Simulation summary

formula; symmetry; method; remark; energy of mixing from Pb3SnS4 and Pb3SnTe4 in the R-3m structure [meV/atom]
Sn₂Pb₆Te₅S₃; Cm, no. 8; DFT-r2SCAN; doubtful: the cell and its end members may not have kept one structure; 37.58